Formula; Symmetry; System; Method; Remark; Isotropic ²⁹Si hyperfine coupling a [MHz]; Axial ²⁹Si hyperfine coupling b (A∥ = a + 2b) [MHz]
zinc-blende SiGe; -; B_Ge–v_Si complex, an ordered alloy, charge 0, spin 1/2, about Cs symmetry, nucleus: Si with 4 Ge at 2.40 to 2.41 Å, 6.06 Å from the atom with the most spin; r²SCAN on HSE06 geometries; the isotropic part lacks core polarization; -13.9; -1.76
silicon; -; point defect Mn_Si, charge 0, spin 3/2, about C3v symmetry, nucleus: Si with 4 Si at 2.34 to 2.36 Å, 5.92 Å from the atom with the most spin, mean of 3 alike; DD-PBE0 on HSE06 geometries; "may be spin-contaminated; the isotropic part lacks core polarization"; -3.79; -0.51
3C-silicon carbide; F-43m, no. 216; O_C–v_Si complex, 3C polytype, charge +1, spin 3/2, about C3v symmetry, nucleus: Si with 4 C at 1.85 to 1.89 Å, 1.85 Å from the atom with the most spin, mean of 3 alike; HSE06 hybrid DFT; "a state with opposed spins is lower; not HSE06's ground state; the isotropic part lacks core polarization"; 11.1; 0.12
alpha-quartz silica; P3_221, no. 154; O_i–O_i complex, charge -1, spin 1/2, about C1 symmetry, nucleus: Si with 5 O at 1.63 to 2.03 Å, 2.03 Å from the atom with the most spin; r²SCAN on HSE06 geometries; the isotropic part lacks core polarization; 5.52; -0.75
beta-silicon nitride; P6_3/m, no. 176; point defect Pt_i, charge -1, spin 1/2, about C3h symmetry, nucleus: Si with 4 N at 1.76 to 1.78 Å, 2.58 Å from the atom with the most spin, mean of 3 alike; r²SCAN on HSE06 geometries; "this charge is never the stable one; the isotropic part lacks core polarization"; 6.45; -2.93
sinoite (disilicon dinitride oxide); -; v_O–H_i complex, charge -2, spin 1/2, about C1 symmetry, nucleus: Si with 1 O at 1.64 Å and 3 N at 1.70 to 1.74 Å, 4.66 Å from the atom with the most spin; DD-PBE0 on HSE06 geometries; the isotropic part lacks core polarization; -24.8; -1.72
zinc oxide; -; Si_Zn–v_Zn complex, charge +1, spin 1/2, about C1 symmetry, nucleus: Si with 4 O at 1.62 to 1.67 Å, part of the defect, 5.28 Å from the atom with the most spin; PBEsol on HSE06 geometries; the isotropic part lacks core polarization; 0.17; -0.06